Calculated properties

| formula | system | functional | remark | IAO atomic charge of aluminum in the electronic ground state [e] |
|---|---|---|---|---|
| Al2O3 on In-terminated InAs(001) | Al atom (bonded to 4 O at 1.71 to 1.85 Å; 4.4 Å into the amorphous Al2O3 from the interface) in a stack | hybrid DFT (HSE06) | one small model of the interface | 1.37 |
| a-Al2O3-coated a-SiO2 | Al atom (bonded to 4 O at 1.72 to 1.88 Å; 3.9 Å from the defect's centre; 4.7 Å into the amorphous Al2O3 from the interface) at interstitial H (charge +1; 5.1 Å into the amorphous Al2O3 from the interface) in a stack | hybrid DFT (HSE06) | one small model of the interface; includes a wider rearrangement of the stack | 1.38 |
| Si3N4 on polar Al0.25Ga0.75N surfaces | Al atom (bonded to 3 N at 1.92 to 1.93 Å; 0.0 Å from the defect's centre; 0.7 Å into the Al0.25Ga0.75N from the interface at the metal face (0001) of Al0.25Ga0.75N) at an Al dangling bond (backed by three N) (charge 0; spin moment 1 μB; 0.7 Å into the Al0.25Ga0.75N from the interface at the metal face (0001) of Al0.25Ga0.75N) in a stack | hybrid DFT (HSE06) | one small model of the interface | 0.74 |
| pseudomorphic Al0.5Ga0.5N on GaN(0001) | Al atom (bonded to 4 N at 1.89 to 1.91 Å; 6.0 Å into the Al0.5Ga0.5N from the interface at the N face (000-1) of GaN) in a stack | hybrid DFT (HSE06) | one small model of the interface; the alloy is an ordered stand-in | 1.08 |
| Al2O3 layer on the (0001) surface of Al0.25Ga0.75N | Al atom (bonded to 2 O at 1.79 to 1.94 Å and 2 N at 1.87 to 1.89 Å; 2.0 Å from the defect's centre; 0.8 Å into the Al0.25Ga0.75N from the interface at the Ga face (0001) of Al0.25Ga0.75N) at an N vacancy (charge +3; 1.5 Å into the Al0.25Ga0.75N from the interface at the Ga face (0001) of Al0.25Ga0.75N) in a stack | hybrid DFT (HSE06) | one small model of the interface; the glass has partly ordered; includes a wider rearrangement of the stack; atoms move off their sites | 1.20 |
| a-Al2O3-coated a-InGaZnO4 | Al atom (bonded to 5 O at 1.79 to 1.93 Å; 5.3 Å into the amorphous Al2O3 from the interface) in a stack | hybrid DFT (HSE06) | one small model of the interface | 1.31 |
| amorphous Al2O3 on amorphous InGaZn4O7 | Al atom (bonded to 4 O at 1.76 to 1.77 Å; 5.2 Å into the amorphous Al2O3 from the interface) in a stack | hybrid DFT (HSE06) | one small model of the interface | 1.37 |
| Al2O3 layer on the (0001) surface of GaN | Al atom (bonded to 1 H at 1.80 Å and 5 O at 1.87 to 2.03 Å; bonded to the added H; 4.2 Å into the amorphous Al2O3 from the interface at the N face (000-1) of GaN) at interstitial H (charge -1; 5.0 Å into the amorphous Al2O3 from the interface at the N face (000-1) of GaN) in a stack | hybrid DFT (HSE06) | one small model of the interface; the glass has partly ordered | 1.20 |
| pseudomorphic Al0.25Ga0.75N/GaN(0001) | Al atom (bonded to 4 N at 1.90 to 1.91 Å; 3.4 Å from the defect's centre; 1.0 Å into the Al0.25Ga0.75N from the interface at the N face (000-1) of GaN) at interstitial H (charge +1; 0.2 Å into the GaN from the interface at the N face (000-1) of GaN) in a stack | hybrid DFT (HSE06) | one small model of the interface; the alloy is an ordered stand-in | 1.09 |
| a-HfO2-coated a-Al2O3 | Al atom (bonded to 4 O at 1.75 to 1.77 Å; 2.1 Å into the amorphous Al2O3 from the interface) in a stack | hybrid DFT (HSE06) | one small model of the interface | 1.34 |
| a-HfO2-coated a-InGaZnO4 | added Al atom (bonded to 4 O at 1.74 to 1.82 Å; 6.4 Å into the amorphous InGaZnO4 from the interface) at Al on Ga's site with added H (charge +1; 6.1 Å into the amorphous InGaZnO4 from the interface) in a stack | hybrid DFT (HSE06) | one small model of the interface | 1.26 |
| a-ZrO2-coated a-Al2O3 | Al atom (bonded to 5 O at 1.76 to 1.90 Å; 4.4 Å from the defect's centre; 0.3 Å into the amorphous Al2O3 from the interface) at interstitial H (charge +1; 1.6 Å into the amorphous Al2O3 from the interface) in a stack | hybrid DFT (HSE06) | one small model of the interface | 1.18 |
| Al2O3 on GaSb(001) (Ga-term.) | Al atom (bonded to 6 O at 1.74 to 2.10 Å; 5.6 Å into the amorphous Al2O3 from the interface) in a stack | hybrid DFT (HSE06) | one small model of the interface | 1.28 |
| amorphous Al2O3 on β-Ga2O3(-201) | Al atom (bonded to 4 O at 1.75 to 1.83 Å; 4.9 Å into the amorphous Al2O3 from the interface) in a stack | hybrid DFT (HSE06) | one small model of the interface; the glass has partly ordered | 1.34 |
| Al2O3/In0.5Ga0.5As(001) stack (cation-terminated substrate) | Al atom (bonded to 4 O at 1.85 to 1.92 Å; 2.0 Å from the defect's centre; 4.6 Å into the amorphous Al2O3 from the interface) at an O vacancy (charge 0; 4.5 Å into the amorphous Al2O3 from the interface) in a stack | hybrid DFT (HSE06) | one small model of the interface; the alloy is an ordered stand-in | 1.15 |
| Al2O3/SiO2/(001) Si heterostructure | Al atom (bonded to 5 O at 1.72 to 2.00 Å; 0.9 Å into the amorphous SiO2 from the SiO2/Al2O3 interface nearest the channel's upper face) in a stack | hybrid DFT (HSE06) | one small model of the interface | 1.38 |
| heterostructure of Al2O3 on 4H-SiC with (0001) substrate orientation | Al atom (bonded to 5 O at 1.75 to 1.94 Å; 1.6 Å into the amorphous Al2O3 from the interface at the C face (000-1) of 4H-SiC) in a stack | hybrid DFT (HSE06) | one small model of the interface | 1.28 |
| a-Al2O3-coated a-In3GaZn2O8 | Al atom (bonded to 5 O at 1.83 to 1.89 Å; 2.6 Å from the defect's centre; 4.9 Å into the amorphous Al2O3 from the interface) at interstitial H (charge +1; 4.1 Å into the amorphous Al2O3 from the interface) in a stack | hybrid DFT (HSE06) | one small model of the interface; includes a wider rearrangement of the stack | 1.33 |